DFT results

When an In substitutional on Sn in Ag1 Cu2 Se4 Sn1 (space group I-42m) (1 in 4) is calculated with DFT-r2SCAN, the lattice constant a is 5.781 Å, the lattice constant c is 11.42 Å, the mean distance from the doped site to its 4 nearest neighbours is 2.599 Å and the change in volume per atom is -0.130 %. We ran DFT-HSE06 on a neutral Pt vacancy (next to 4 Si, 1 Ti and 3 Zr) in ZrTiPt2Si2 (space group R3m) (24-atom cell) and found that its calculated widest gap near the Fermi level is 1.010 eV and its calculated gap between filled and empty levels is 1.010 eV. When a (001) slab of Co1 Fe1 Ni3 (space group Cmcm) (13.9 Å film) is calculated with DFT (LDA), the density of states within about 0.2 eV of the Fermi level is 1.042 states/eV per atom, the spin polarisation near the Fermi level is -64.93 % and the largest spin moment on one atom is 3.024 μB. We ran r2SCAN+D3(BJ) on Mg3Zn2 (space group Immm) and found that its density of states within about 0.2 eV of the Fermi level is 0.282 states/eV per atom. We ran vdW-DF3-opt1 on a (100) slab of As2 Ga3 In2 Sb3 (space group Imm2) (8.6 Å film) and found that its calculated band gap is 0.4 eV. We ran DFT-PBEsol on Ag substituting for Rh in TiRh2Al8 (space group Immm) (1 in 6) and found that its density of states within about 0.4 eV of the Fermi level is 0.296 states/eV per atom. When a neutral vanadium vacancy in Pd1 V2 (space group Fd-3m) (24-atom cell, Pd-rich) is calculated with MACE-MPA-0 (machine-learned potential), the formation energy is 0.6 eV. When Al2 Ga4 S5 Se1 (space group Cm) is calculated with PET-MAD-S 1.6+D3(BJ) (machine-learned potential), the volume is 22 Å³ per atom.